Computed values

- Te diffusing along the Σ11 (113)[1-10] STGB of fcc Rh: r2SCAN meta-GGA (remark: this method missed its lab check) solute segregation energy from the preferred site in bulk rhodium (negative for binding) -0.47 eV